Computed values

Sr(OH)2·H2O [Pmc21, no. 26], hole transport; HSE06 + spin-orbit coupling; thermopower S with 1e+18 carriers/cm³ at 900 K 828 μV/K; thermopower S with 1e+19 carriers/cm³ at 900 K 630 μV/K; thermopower S with 1e+20 carriers/cm³ at 900 K 432 μV/K; thermopower S with 1e+21 carriers/cm³ at 900 K 237 μV/K
Ruddlesden-Popper Ba3Zr2S7 [I4/mmm, no. 139], hole transport; HSE06 + spin-orbit coupling; thermopower S with 1e+18 carriers/cm³ at 900 K 714 μV/K; thermopower S with 1e+19 carriers/cm³ at 900 K 565 μV/K; thermopower S with 1e+20 carriers/cm³ at 900 K 370 μV/K; thermopower S with 1e+21 carriers/cm³ at 900 K 191 μV/K
SrY2F8 [C2/m, no. 12], free carriers (electrons); r2SCAN + spin-orbit coupling; thermopower S with 1e+18 carriers/cm³ at 900 K -661 μV/K; thermopower S with 1e+19 carriers/cm³ at 900 K -463 μV/K; thermopower S with 1e+20 carriers/cm³ at 900 K -270 μV/K; thermopower S with 1e+21 carriers/cm³ at 900 K -112 μV/K
Cu2HfTe3 [C2/m, no. 12], free carriers (electrons); r2SCAN + spin-orbit coupling (remark: The undoped crystal's own electrons and holes change the coefficient by 10 μV/K or more up to 10¹⁹ per cm³ at 300 K, up to 10²⁰ at 600 K and up to 10²⁰ at 900 K, and the second set's often at heavier doping and lower temperature too. Those values, of which some even have their sign reversed, hang on the gap, and on giving electrons and holes the same relaxation time. r2SCAN usually makes a gap too narrow. HSE06 gives these bands a gap of 0.41 eV); thermopower S with 1e+18 carriers/cm³ at 900 K -10 μV/K; thermopower S with 1e+19 carriers/cm³ at 900 K -31 μV/K; thermopower S with 1e+20 carriers/cm³ at 900 K -154 μV/K; thermopower S with 1e+21 carriers/cm³ at 900 K -72 μV/K
C2H3AgN4 [C2/c, no. 15], free carriers (electrons); r2SCAN + spin-orbit coupling; thermopower S with 1e+18 carriers/cm³ at 900 K -696 μV/K; thermopower S with 1e+19 carriers/cm³ at 900 K -498 μV/K; thermopower S with 1e+20 carriers/cm³ at 900 K -301 μV/K; thermopower S with 1e+21 carriers/cm³ at 900 K -113 μV/K
ordered Ba0.5Ca0.5Te [R-3m, no. 166], free carriers (electrons); HSE06 + spin-orbit coupling; thermopower S with 1e+18 carriers/cm³ at 900 K -626 μV/K; thermopower S with 1e+19 carriers/cm³ at 900 K -429 μV/K; thermopower S with 1e+20 carriers/cm³ at 900 K -236 μV/K; thermopower S with 1e+21 carriers/cm³ at 900 K -83 μV/K
Y4C7 [P21/c], electrons; r2SCAN + spin-orbit coupling (remark: The undoped crystal's own electrons and holes change the coefficient by 10 μV/K or more up to 10¹⁹ per cm³ at 900 K, and the second set's often at heavier doping and lower temperature too. Those values hang on the gap, and on giving electrons and holes the same relaxation time. r2SCAN usually makes a gap too narrow. HSE06 gives these bands a gap of 1.19 eV); thermopower S with 1e+18 carriers/cm³ at 900 K -238 μV/K; thermopower S with 1e+19 carriers/cm³ at 900 K -501 μV/K; thermopower S with 1e+20 carriers/cm³ at 900 K -330 μV/K; thermopower S with 1e+21 carriers/cm³ at 900 K -142 μV/K
molybdenum diphosphide (MoP2) [Cmc21, no. 36], hole transport; HSE06 + spin-orbit coupling; thermopower S with 1e+18 carriers/cm³ at 900 K -2 μV/K; thermopower S with 1e+19 carriers/cm³ at 900 K -2 μV/K; thermopower S with 1e+20 carriers/cm³ at 900 K 0 μV/K; thermopower S with 1e+21 carriers/cm³ at 900 K 15 μV/K